Computed values

When Ni2Cu2Al3(11-20) surface (space group R3m) (4.0 Å film) is calculated with r2SCAN, the E_vac − E_F is 4.43 eV.
We ran PBEsol on a neutral Ag vacancy (site 1 of 3) in AgCu2 (space group Cm) (36-atom cell) and found that its DOS within ~0.4 eV of E_F is 0.301 states/eV per atom.
We ran MACE-MPA-0 (machine-learned potential) on CoCrP2 (space group Pmc21) and found that its Voigt–Reuss–Hill shear modulus is 94.30 GPa, its isotropic Young's modulus in the Voigt–Reuss–Hill (VRH) scheme is 237.2 GPa, its polycrystalline Poisson's ratio ν (Hill average) is 0.258, its longitudinal sound velocity v_l (polycrystalline) is 6.912 km/s, its transverse elastic wave velocity in the polycrystal is 3.947 km/s and its elastic-constant Debye temperature T_D is 572.7 K.
We ran LDA on a nanosheet of ordered SnS1.5Te0.5 (space group C2/m) (2 layers) and found that its electron affinity χ is 5.57 eV.
We ran PBEsol+DMFT on Ti4Ru2Fe4Ir2Zn3Ga (space group Fmm2) and found that its maximum PM-phase persistent d-shell moment is 1.098 μB, its highest instantaneous on-site magnetic moment of the d electrons is 1.993 μB and its QP mass enhancement is 1.765.
When V3CoNi2 (space group P4/mmm) is calculated with PET-OMat-S (machine-learned potential), the Voigt–Reuss–Hill shear modulus is 80.68 GPa, the isotropic Young's modulus in the Voigt–Reuss–Hill (VRH) scheme is 213.3 GPa, the elastic tensor component C11 is 356.2 GPa, the elastic tensor component C12 is 98.97 GPa, the elastic tensor component C13 is 137.4 GPa and the elastic tensor component C33 is 336.2 GPa.
We ran PBEsol on CdCo2F6 (space group P-31m) and found that its largest single-site spin moment (m_max) is 2.619 μB.
When TaIr8 (space group I4/mmm) is calculated with SevenNet-l3i5 (machine-learned potential), the volume is 14.8 Å3/atom.
We ran HISS on CsY2F7 (space group Cmmm) and found that its calculated largest eigenvalue gap in the neighborhood of the Fermi level is 9.858 eV and its calculated gap between the highest occupied and lowest unoccupied levels is 9.858 eV.
We ran MACE-MPA-0 (machine-learned potential) on WCrB(100) surface (space group Pnma) (8.8 Å film) and found that its surface energy σ is 3.37 J m-2.
We ran TM on Ti2MoAu(110) surface (space group Fm-3m) (4.5 Å film) and found that its E_vac − E_F is 4.44 eV.
We ran PBEsol on a substitutional tantalum impurity at the silver site in chalcopyrite AgInSe2 (1 in 8) (remark: doubtful: it includes the strain energy of another functional's geometry) and found that its energy of substitution is 2.07 eV.
We ran SevenNet-l3i5 (machine-learned potential) on Ni4Pd3Al (space group Fmmm) and found that its volume is 13.0 Å3/atom.
We ran r2SCAN on a neutral N interstitial in PdNiGe (space group P4/nmm) (24-atom cell) and found that its DOS within ~0.4 eV of E_F is 0.407 states/eV per atom.
We ran HSE06 on a neutral vanadium-on-molybdenum antisite defect in a sheet of MoVS4 (36-atom cell, from the pure elements) (remark: doubtful: it includes the strain energy of another functional's geometry) and found that its ΔE_f is -0.12 eV.
When Pt3Si(110) surface (space group C2/m) (13.6 Å film) is calculated with PBEsol, the calculated band gap is 0.00 eV.